First-principles data

1. NH<sub>2</sub>/NH-terminated amorphous Si<sub>3</sub>N<sub>4</sub> (4.3 NH<sub>2</sub>/nm², 4.3 NH/nm²), reaction [C8H17O3P]H* + MoO2Cl2 → [C8H17O3P]MoO2Cl* + HCl at a full inhibitor layer of octylphosphonic acid (bound by OctPO3H2 + NH2* → PC8H18O3* + NH3; 4.3 per nm²), less one molecule per cell,, 1.16 nm² supercell, gas pressure 10 Pa: transition-state theory on ωB97M-V//r2SCAN+rVV10 (remark: not checked against measurements; a chelated product may be lower; an unconfirmed saddle; its edge-sharing tetrahedra may be unusually reactive; one patch of a glass that a learned potential made; the reference layer relaxed to a lower form; the separated products may be too high; the slab has a lower form; with estimated vibrations) log10 of the net rate per site in s⁻¹ at 250 °C, ignoring competing reactions -0.1, log10 of the net rate per site in s⁻¹ at 400 °C, ignoring competing reactions -0.3, log10 of the net rate per site in s⁻¹ at 550 °C, ignoring competing reactions -0.4
2. clean Cu(111) surface, reaction [C4H9S]* + AlH3(NMe3) → H* + [C4H9S]AlH2(NMe3) (AlH3(NMe3) = trihydrido(trimethylamine)aluminium) at a full inhibitor layer of butanethiol (bound by BuSH → C4H9S* + ½ H2; 6.1 per nm²), less one molecule per cell,, 1.48 nm² periodic slab model: r2SCAN+rVV10 reacting Al-S distance at the transition state 3.03 angstrom, reacting Al-H distance at the transition state 1.66 angstrom, reacting H-Cu distance at the transition state 3.11 angstrom, reacting S-Cu distance at the transition state 2.27 angstrom
3. wurtzite CoO(0001) with 5.7 bridging OH per nm² (a model of cobalt's native oxide), carrying the product of Ru(EtCp)2 → C14H17Ru* + H* (by C-H scission, and then H2O leaves to the gas, taking the surface's OH with it), reaction Ru(EtCp)(C7H8)* + H2 → RuH(C7H8)* + EtCpH, 1.40 nm² cell: rev-vdW-DF2//r2SCAN+rVV10 (remark: not checked against measurements; other bonds change too; the precursor's own reaction is doubtful; this method nearly closes the oxide's gap) energy of the separated products relative to the separated reactants 1.77 eV, gaseous product desorption energy 0.77 eV
4. amorphous HfO2 with 6.7 OH per nm², bis(tert-butylimido)bis(dimethylamido)molybdenum adsorbed, 2.39 nm² cell, gas at 10 Pa: transition-state theory on optB88-vdW//r2SCAN+rVV10 (remark: not checked against measurements; one patch of a glass that a learned potential made) log10(equilibrium coverage) of the molecularly adsorbed species at 250 °C, as a fraction of sites and with reactions neglected -4.4